First-principles data

CuPdZr$_{2}$F$_{11}$ in C2/m | r²SCAN | orbital-resolved DOS at E$_{F}$ for Cu 3d (eV⁻¹ per Cu atom): 2.81 | orbital-resolved DOS at E$_{F}$ for Pd 4d (eV⁻¹ per Pd atom): 2.75 | orbital-resolved DOS at E$_{F}$ for Zr 4d (eV⁻¹ per Zr atom): 0.053 | orbital-resolved DOS at E$_{F}$ for F 2p (eV⁻¹ per F atom): 0.058
ZrCrAl in Imma | r²SCAN | orbital-resolved DOS at E$_{F}$ for Zr 4d (eV⁻¹ per Zr atom): 0.89 | orbital-resolved DOS at E$_{F}$ for Cr 3d (eV⁻¹ per Cr atom): 0.46 | orbital-resolved DOS at E$_{F}$ for Al 3p (eV⁻¹ per Al atom): 0.18
Y$_{10}$Ga$_{3}$As$_{3}$ in P$\bar{6}$2m | r²SCAN | orbital-resolved DOS at E$_{F}$ for Y 4d (eV⁻¹ per Y atom): 0.53 | orbital-resolved DOS at E$_{F}$ for Ga 4s (eV⁻¹ per Ga atom): 0.007 | orbital-resolved DOS at E$_{F}$ for Ga 4p (eV⁻¹ per Ga atom): 0.19 | orbital-resolved DOS at E$_{F}$ for As 4s (eV⁻¹ per As atom): 0.006 | orbital-resolved DOS at E$_{F}$ for As 4p (eV⁻¹ per As atom): 0.045
Sr$_{2}$Pd$_{5}$Sb$_{2}$ in P4/mmm | r²SCAN | orbital-resolved DOS at E$_{F}$ for Sr 4d (eV⁻¹ per Sr atom): 0.30 | orbital-resolved DOS at E$_{F}$ for Pd 4d (eV⁻¹ per Pd atom): 0.21 | orbital-resolved DOS at E$_{F}$ for Sb 5s (eV⁻¹ per Sb atom): 0.060 | orbital-resolved DOS at E$_{F}$ for Sb 5p (eV⁻¹ per Sb atom): 0.47